Simulation summary

formula	functional	remark	ΔE_rxn (species adsorbed separately) [eV]
SiH2N(CH3)2* → N(CH3)2* + SiH2* on the Si-terminated ZrSi2(021) surface (c < a < b)	RPBE//rev-vdW-DF2	not checked against measurements	-0.31